A slab cut parallel to the (110) plane of MoPtPd (≈11-Å-thick layer, indices in the ordered crystal's lattice basis) was studied in r2SCAN, where its work function φ equals 5.2 eV. Within PBEsol, copper substituting for germanium (site 2 of 3) in wollastonite-type calcium metagermanate (1 out of 6) is found to have a total magnetic moment per cell of 3 Bohr magnetons and a maximum atom-resolved spin moment of 1.000 Bohr magnetons. Within TASK, the (110) surface of LiMgN (space group F-43m) (8.8 Å film) is found to have an electron affinity (EA) of 1.1 eV. Within PBEsol, a neutral vacancy on the platinum sublattice in FeIr6Pt (space group No. 123) (32 atoms/cell) (remark: doubtful) is found to have a total magnetic moment per cell of 8.147 Bohr magnetons. YNb2O6 (space group No. 12) was studied in r²SCAN+D3(BJ), where its ΔEf equals -3.1 eV/atom. Within PBEsol+DMFT, germanium substituting for aluminum in MoAl (space group No. 227) (1 out of 16) is found to have a largest screened d-shell local moment in the paramagnetic phase of 0.067 Bohr magnetons and a largest unscreened (instantaneous) d-shell local moment of 1.729 Bohr magnetons. Within v2-sregTM, Ba2SrCr2O8 (space group No. 160) is found to have a density of states within about 0.4 eV of the Fermi energy of 0.390 states/eV per atom, a spin polarization P close to the Fermi level of 99.99 % and a maximum atom-resolved spin moment of 0.948 Bohr magnetons. Arsenic substituting for sulfur (next to 3 Cd) in PbCd3S4 (space group No. 6) (1 out of 16) was studied in SCAN+rVV10, where its total magnetic moment per cell equals 1 Bohr magnetons and its maximum atom-resolved spin moment equals 0.202 Bohr magnetons. Within LDA, a neutral Ca-on-Cu antisite in Ca4IrCu (space group C2/c) (24-atom cell, from the pure elements) (remark: doubtful: it includes the strain energy of another functional's geometry) is found to have a defect formation energy of 0.7 eV. Within MS-PBEl, neutral titanium on the germanium site in TiGeO4 (space group No. 65) (24 atoms/cell) is found to have a theoretical maximum bandgap in the neighbourhood of the Fermi energy of 1.845 eV and a theoretical energy gap between occupied and unoccupied states of 1.845 eV. Neutral copper on the aluminum site in Zr3PdCu2Al3 (space group No. 157) (27-atom cell, chemical potentials of the pure elements) was studied in optB88-vdW (remark: doubtful: it includes the strain energy of another functional's geometry), where its defect formation energy equals 1.1 eV. Manganese substituting for cobalt (site 1 of 3) in Co3NiCu4 (space group No. 156) (dopant: Mn, 16.7%) was studied in r2SCAN, where its density of states within about 0.4 eV of the Fermi energy equals 0.678 states/eV per atom, its spin polarization P close to the Fermi level equals -55.15 %, its total magnetic moment per cell equals 14.13 Bohr magnetons and its maximum atom-resolved spin moment equals 3.437 Bohr magnetons. Within r2SCAN, nickel substituting for cobalt (site 3 of 3) in Co3PtAl4 (space group No. 123) (1 out of 12) is found to have a density of states within about 0.4 eV of the Fermi energy of 0.476 states/eV per atom. An isolated sheet of Hf3TaSe8 (space group No. 10) (1 ML) was studied in r²SCAN+D3(BJ), where its work function φ equals 5.0 eV. Within PBEsol, Ti4AuZn (space group No. 123) is found to have a C33 of 154.6 GPa, a C44 of 110.8 GPa, a Poisson's ratio (Voigt–Reuss–Hill average) of 0.311, a longitudinal sound speed in the polycrystalline material of 5.245 km s⁻¹, a polycrystalline shear wave velocity of 2.748 km s⁻¹ and a Debye temperature ΘD from the average sound velocity of 362.4 K. Within WC, neutral aluminum on the indium site (site 1 of 2) in InGa2AlP4 (space group No. 38) (32-atom cell, chemical potentials of the pure elements) (remark: doubtful: it includes the strain energy of another functional's geometry) is found to have a defect formation energy of -0.8 eV.